{"compound": "Pt3Au", "space_group": "R-3m, no. 166", "system": "neutral interstitial B atom, 36-atom supercell", "method": "EV93", "D(E) averaged from about 0.4 eV below to about 0.4 eV above EF [states/eV per atom]": 1.059}
{"compound": "ZrNbTi6Si8", "space_group": "P2/m, no. 10", "system": "neutral Ti vacancy (site 4 of 4), 32-atom supercell", "method": "r2SCAN meta-GGA", "D(E) averaged from about 0.4 eV below to about 0.4 eV above EF [states/eV per atom]": 0.560}
{"compound": "C49 TiSi2", "space_group": "Cmcm, no. 63", "system": "neutral Ti vacancy, 30-atom supercell", "method": "DFT-LDA", "D(E) averaged from about 0.4 eV below to about 0.4 eV above EF [states/eV per atom]": 0.289}
{"compound": "Pt7Ag4", "space_group": "C2/m, no. 12", "method": "HISS", "D(E) averaged from about 0.4 eV below to about 0.4 eV above EF [states/eV per atom]": 0.516}